{"compound": "As3Ga4Sb", "space_group": "#215", "system": "(111) surface plane", "method": "r2SCAN+rVV10", "remark": "may be polar", "surface formation energy [J/m²]": 1.0}
{"compound": "NaO3Pa", "space_group": "#129", "system": "(101) surface plane", "method": "r2SCAN+rVV10", "surface formation energy [J/m²]": 0.7}
{"compound": "Mo2NSnTa", "space_group": "#129", "system": "(001) surface plane", "method": "r²SCAN", "surface formation energy [J/m²]": 0.4}
{"compound": "Ba3O9Ru2", "space_group": "#63", "system": "(110) surface plane", "method": "r²SCAN", "surface formation energy [J/m²]": 0.4}
{"compound": "N4NbTi2", "space_group": "#65", "system": "(010) surface plane", "method": "GGA-PBEsol", "surface formation energy [J/m²]": 1.0}
{"compound": "Ba2Te3Se3", "space_group": "Cm", "system": "(20-1) surface", "method": "r²SCAN", "surface formation energy [J/m²]": 0.3}
{"compound": "Al4Fe5Ni", "space_group": "#160", "system": "(10-17) surface plane", "method": "r²SCAN", "surface formation energy [J/m²]": 2.0}
{"compound": "AcCu3", "space_group": "R-3m", "system": "(10-17) surface", "method": "r2SCAN+rVV10", "surface formation energy [J/m²]": 1.3}
{"compound": "AuBiCl4", "space_group": "#91", "system": "(001) surface plane", "method": "r²SCAN", "surface formation energy [J/m²]": 0.0}
{"compound": "PrWN3", "space_group": "R3c", "system": "(11-20) surface", "method": "r²SCAN", "surface formation energy [J/m²]": 1.5}
{"compound": "Ag2AlGaSc4", "space_group": "#123", "system": "(101) surface plane", "method": "r²SCAN", "surface formation energy [J/m²]": 1.4}
{"compound": "Ag2SbY5", "space_group": "#140", "system": "(102) surface plane", "method": "r2SCAN+rVV10", "surface formation energy [J/m²]": 1.2}
{"compound": "CoGeSb", "space_group": "#14", "system": "(100) surface plane", "method": "r²SCAN", "surface formation energy [J/m²]": 1.0}
{"compound": "zinc germanium nitride (ZnGeN2)", "space_group": "#122", "system": "(111) surface plane", "method": "r²SCAN", "remark": "may be polar", "surface formation energy [J/m²]": 2.4}
{"compound": "AlPt2Zn", "space_group": "#123", "system": "(101) surface plane", "method": "r2SCAN+rVV10", "surface formation energy [J/m²]": 1.9}
{"compound": "BiNiSe", "space_group": "#31", "system": "(001) surface plane", "method": "r2SCAN+rVV10", "surface formation energy [J/m²]": 0.8}
{"compound": "CdIn2S2Se2", "space_group": "#216", "system": "(100) surface plane", "method": "r²SCAN", "remark": "may be polar", "surface formation energy [J/m²]": 0.5}
{"compound": "IrLiPt3Zn3", "space_group": "#166", "system": "(10-11) surface plane", "method": "r²SCAN", "surface formation energy [J/m²]": 1.7}
{"compound": "Be2Ni5Ta", "space_group": "#129", "system": "(100) surface plane, no spin", "method": "r²SCAN", "surface formation energy [J/m²]": 2.9}
{"compound": "Al3Sc2W", "space_group": "#166", "system": "(02-21) surface plane", "method": "r²SCAN", "surface formation energy [J/m²]": 1.9}
{"compound": "Cl4Cs2Ge", "space_group": "#12", "system": "(100) surface plane", "method": "r2SCAN+rVV10", "surface formation energy [J/m²]": 0.2}
{"compound": "GaO6Sc3", "space_group": "#148", "system": "(21-34) surface plane", "method": "r²SCAN", "surface formation energy [J/m²]": 1.4}
{"compound": "CeO4Th", "space_group": "#166", "system": "(0001) surface plane", "method": "r2SCAN+rVV10", "surface formation energy [J/m²]": 1.1}
{"compound": "Ag4InMg14SbTe20", "space_group": "#82", "system": "(310) surface plane", "method": "r2SCAN+rVV10", "remark": "may be polar", "surface formation energy [J/m²]": 0.4}
{"compound": "BaMn2Sb2", "space_group": "#139", "system": "(105) surface plane", "method": "r2SCAN+rVV10", "surface formation energy [J/m²]": 0.7}
{"compound": "O48OsSi15Ti8", "space_group": "#1", "system": "(110) surface plane", "method": "r²SCAN", "surface formation energy [J/m²]": 0.8}
{"compound": "S5Sc4Se", "space_group": "#12", "system": "(001) surface plane", "method": "r²SCAN", "surface formation energy [J/m²]": 0.5}
{"compound": "LuSb2Sc", "space_group": "#164", "system": "(20-21) surface plane", "method": "r2SCAN+rVV10", "surface formation energy [J/m²]": 1.2}
{"compound": "Y2PdPb6", "space_group": "Fm-3m", "system": "(210) surface", "method": "r²SCAN", "remark": "perhaps lowered by a distortion", "surface formation energy [J/m²]": 0.1}
{"compound": "Al3GeSr", "space_group": "#123", "system": "(001) surface plane", "method": "r²SCAN", "surface formation energy [J/m²]": 0.4}
{"compound": "FeRuRhGe", "space_group": "F-43m", "system": "(331) surface", "method": "r²SCAN", "surface formation energy [J/m²]": 2.0}
{"compound": "BCo2Mn", "space_group": "#62", "system": "(011) surface plane", "method": "r²SCAN", "surface formation energy [J/m²]": 2.6}